Simulation summary

crystal & case & method & remark & result \\
\hline
OH-terminated SiO$_2$(101) (α-cristobalite, single silanols, 4.9 OH nm⁻²) & etch step (*O)3Si(OCH3) + HCl(g) → (*O)2SiCl(OCH3) + *OH (HCl breaking the Si-O back bond), 1.63 nm² cell & HSE06-D3(BJ)//r2SCAN+rVV10 & not checked against measurements & reactant adsorption energy (negative if bound) -0.48 eV; reaction energy ΔE$_r$ (product relative to isolated reactants) 0.83 eV; energy change on forming the product from the separated reactants at the most favourable site identified 0.06 eV \\
chlorine-covered silicon (110) surface & reaction H2(g) + Cl* → H* + HCl(g) (exchange with a surface group; the two bonds swap partners) at a surface Si atom, 1.25 nm² cell & RPBE//r2SCAN+rVV10 & not checked against measurements; includes the strain of a crowded layer & adsorption energy before reaction (negative if bound) 0.01 eV; energy of the separated products relative to the separated reactants -0.16 eV; reaction energy to the adsorbed product state, referenced to the separated reactants, before desorption -0.09 eV; desorption energy of the gaseous product -0.07 eV \\